{"compound": "transfer of one hydrogen atom from SiH2I2* to the surface, leaving SiHI2*, on I-modified CoSi(100) (Co/Si-terminated, 5.1 preadsorbed I/nm²)", "system": "1.17 nm² surface supercell", "method": "rev-vdW-DF2", "remark": "the layer rearranges into a higher form than its reference, and a lower one may exist; the search may have missed a lower arrangement of the layer", "Si–H distance in the transition state, breaking bond [Å]": 2.29, "rigid-slab imaginary frequency at the first-order saddle point, given as a positive number [1/cm]": 378, "net Bader charge of the adsorbate at the transition state [e]": -0.12, "ΔZPE‡ (forward) [eV]": -0.10}
{"compound": "TiSi2(111) surface reaction SiH2I2* → SiHI2* + H* (C54 structure, Si-terminated slab, 10.3 at./nm² of preadsorbed Cl)", "system": "1.36 nm² surface supercell", "method": "rev-vdW-DF2", "remark": "the layer has a lower arrangement that the search missed; the surface itself rearranges; counts from the reactant's rearranged layer; may include a further rebuilding of the surface; the barrier may be too low, as DFT didn't follow the whole path", "Si–H distance in the transition state, breaking bond [Å]": 2.35, "rigid-slab imaginary frequency at the first-order saddle point, given as a positive number [1/cm]": 654, "net Bader charge of the adsorbate at the transition state [e]": -0.50, "ΔZPE‡ (forward) [eV]": -0.09}
{"compound": "surface reaction SiH4* → SiH3* + H* over PtSi(011), Si-terminated, axes b < a < c, with a preadsorbed Si density of 15.8 per nm²", "system": "1.58 nm² surface supercell", "method": "rev-vdW-DF2", "remark": "the search may have missed a lower arrangement of the layer", "Si–H distance in the transition state, breaking bond [Å]": 1.72, "rigid-slab imaginary frequency at the first-order saddle point, given as a positive number [1/cm]": 240, "net Bader charge of the adsorbate at the transition state [e]": -0.24, "ΔZPE‡ (forward) [eV]": -0.06}
{"compound": "surface reaction SiH4* → SiH3* + H* on silicon-terminated NiSi2(111) precovered with 1.7 PF3/nm²", "system": "1.15 nm² surface supercell", "method": "rev-vdW-DF2", "Si–H distance in the transition state, breaking bond [Å]": 1.75, "rigid-slab imaginary frequency at the first-order saddle point, given as a positive number [1/cm]": 552, "net Bader charge of the adsorbate at the transition state [e]": -0.23, "ΔZPE‡ (forward) [eV]": -0.06}